Calculated properties

According to GGA-PBEsol, the band of the N-H stretch of NH bonded to Hf and Si (one mode per cell) at the reacting site after the step N-H* + HfCl4 → N-HfCl3* + HCl on 2×1-reconstructed (100) face of silicon with each row consisting of identically oriented NH2–Si–Si–H dimers (1.2 nm² cell) (remark: not checked against measurements; the product may have lower forms; rough, from few k-points) has an IR intensity per cell summed over both in-plane directions of 400 km/mol. According to r²SCAN ΔSCF on r²SCAN+rVV10 geometries, a C atom (bonded to 2 H and 2 C; one of 2 alike) of intact adsorbed BuSH on bare Mo(110) (coverage 0.89 per nm²) (remark: not checked against measurements; at best metastable, as a reacted form is lower; the hole is probably overscreened in this small cell; a charge-transfer final state, so the main line may lie higher) has a core-level C 1s binding-energy shift (relative to C bonded to 2 H and 2 C in gaseous BuSH, 1.52 and 1.53 Å from its heavy neighbours, after adding the adsorbate-free surface's work function) of -0.88 eV and a final-state (screening) part of the C 1s shift (relative to C bonded to 2 H and 2 C in gaseous BuSH, 1.52 and 1.53 Å from its heavy neighbours, after adding the adsorbate-free surface's work function) of -1.72 eV. At the r²SCAN+rVV10 level, Hf0.5Zr0.5O2:Ga (Pca2₁, 6.25% cation-site substitution, 1.56% of O sites vacant for charge balance) ((001) film at 0% biaxial strain, one quasi-random Hf15Zr15Ga2O63 cell, uniform polarization reversal through the tetragonal structure) shows a volume per cation at the transition state of 33.44 Å3 and a calculated bandgap energy (at the transition state) of 4.05 eV. According to B2GP-PLYP-D3(BJ)//ωB97X-D3(BJ), the gas-phase DEA reaction NbFCl4 + e⁻ → NbCl4⁻ + F (remark: not checked against measurements) has a thermochemical threshold at 0 K of 2.08 eV. At the LAK on r²SCAN geometries level, an O atom (bonded to 1 In, 2 Ga and 1 Zn; 3.23 Å from the defect) at an O vacancy (charge +2; the missing O was bonded to 2 In and 1 Ga; nearest metals In at 2.3 Å, In at 2.3 Å, Ga at 2.4 Å, Zn at 2.6 Å and Zn at 3.4 Å) in In-Ga-Zn oxide (amorphous, 4:2:3 metal atomic ratio) (remark: such values missed their lab check; a learned potential made the glass; the sign means little, as η is near 1) shows a NQCC C_Q for ¹⁷O of 1.91 MHz. At the r²SCAN+rVV10 level, an isolated Rh adatom on O-terminated TiN(111) (a full O monolayer in place of the next N layer) (unreacted with the surface) (remark: this method missed its lab check; an idealized termination) shows an energy required to remove the adatom from the surface to vacuum as a free atom of 2.33 eV. According to r²SCAN ΔSCF on r²SCAN+rVV10 geometries, a surface Ti atom (bonded to 5 O, and to N of the adsorbate; 1.1 Å below the adsorbate-free surface's top heavy atom) beside the adsorbed product of the step Hf(NMe2)4 → Hf(NMe2)3* + NMe2* on clean rutile-TiO2(110) slab (coverage 0.87 per nm²) (remark: its lab check passed, but had no case like this; the product may have lower forms; less sure, as electrons probably drifted into a level that the hole pulls down; less sure for a transition metal in a compound) has a Ti 2p3/2 binding energy shift relative to the substrate peak of -0.05 eV and a final-state contribution to the Ti 2p3/2 core-level shift relative to the substrate peak of -0.21 eV. According to HISS, C_i in β-gallium oxide (net spin 1 μB at charge +1 and 0 μB at charge 0, in a metastable form at charge +1) (remark: one charge is never the lowest (negative U); such values missed their lab check) has an E(q = +1, Req of q = 0) − E(q = +1, Req of q = +1) of 1.35 eV, a Huang–Rhys factor in charge state +1, starting from the geometry of charge state 0 of 31, an accepting-mode phonon energy ħΩ for charge state +1, along the +1/0 configuration coordinate of 38 meV, an E(q = 0, Req of q = +1) − E(q = 0, Req of q = 0) of 1.46 eV, a Huang–Rhys factor in charge state 0, starting from the geometry of charge state +1 of 31 and an accepting-mode phonon energy ħΩ for charge state 0, along the +1/0 configuration coordinate of 43 meV. According to r²SCAN, Si_In in bixbyite indium oxide (Ia-3, #206) (charge +1, S6 symmetry) (remark: further local modes may be missing) has a ⟨d(Si–O)⟩ over 6 O neighbors of the defect Si of 1.862 angstrom and a net spin magnetic moment of 0 μB. At the r²SCAN level, wurtzite-structure AlN with 25% of its cation sites occupied by B (stress-free, one quasi-random Al36B12N48 cell) (remark: the same calculation in r2SCAN+rVV10 missed its lab check) shows a k_t² of 2.4 %. According to HSE, interstitial H near the interface of SiO2 with the polar 4H-SiC faces, (0001) and (000-1) (1.1 Å into the amorphous SiO2 from interface 2, the C face, (000-1), of 4H-SiC against SiO2, bonded to 1 O at charge +1, bonded to 1 O at charge -1, Fermi level at the VBM of 4H-SiC, against H2 molecules) (remark: one site in one model; probably a metastable form; not checked against measurements) has a defect formation energy in charge state 0 of 1.68 eV. At the r²SCAN-D4//ωB97X-D3(BJ) level, the vapor-phase conversion of Pt(CH3)2 into PtH(SiHCl2)(CH3)2 via SiH2Cl2 oxidative addition (remark: the same calculation in ωB97M-V missed its lab check on transition metals' reaction enthalpies; a species has a lower, rearranged form; the bond is only partly broken in the product) shows an enthalpy change from reactants to products at 298 K of -116.7 kJ mol⁻¹. According to GGA-PBEsol, wurtzite GaN with Zn on 4.17% of the cation sites and Hf on 4.17% of the cation sites (stress-free, one quasi-random Ga44Zn2Hf2N48 cell, lowest unconstrained path found for polarization reversal in 48 formula units) (remark: not checked against measurements) has a polarisation switching barrier of 109.3 meV per formula unit. According to HSE06 on r²SCAN geometries, an O atom (bonded to 1 Ga and 2 Zn at 1.83 to 1.93 Å) in In-Ga-Zn oxide (amorphous, 5:1:3 metal atomic ratio) (defect-free, quenched sample 3) (remark: such values missed their lab check; a learned potential made the glass) has a NQCC C_Q for ¹⁷O of 4.53 MHz. At the r²SCAN+rVV10 level, (0001)-oriented wurtzite GaN between shorted (111)-oriented aluminum electrodes (8 cation planes thick, fcc Al strained to fit the film, single domain, planes counted from the interface that the polarization points away from) (remark: not checked against measurements; an electrode reconstructed; an interface reacted) shows an out-of-plane polar offset Δz(cation–anion) at cation plane 7 of 0.64 angstrom and an out-of-plane polar offset Δz(cation–anion) at cation plane 8 of 0.69 angstrom. According to r²SCAN ΔSCF on r²SCAN+rVV10 geometries, an In atom (in C2H6In; bonded to 2 C, and to 2 N of the surface) of the adsorbed product of the step N-H* + InMe3 → N-InMe2* + CH4 on β-Si3N4(0001) with 6.0 NH2 and 6.0 NH per nm² (coverage 0.67 per nm²) (remark: not checked against measurements; the product may have lower forms) has a core-level shift (CLS) of In 3d5/2 relative to indium coordinated by 3 C in a free trimethylindium molecule of -2.76 eV, an initial-state part of the In 3d5/2 shift (relative to In bonded to 3 C in gaseous InMe3) of -1.40 eV and a final-state (screening) part of the In 3d5/2 shift (relative to In bonded to 3 C in gaseous InMe3) of -1.36 eV.